DFT results

[ωB97X-D3(BJ)] gaseous SiMe(OMe)3⁺, doublet, cation of: trimethoxy(methyl)silane: widest angle at silicon between two Si–O bonds = 110 degrees
[ωB97X-D3(BJ)] gaseous Si(CH2Ph)(OMe)3, name: (benzyl)trimethoxysilane: widest angle at silicon between two Si–O bonds = 111 degrees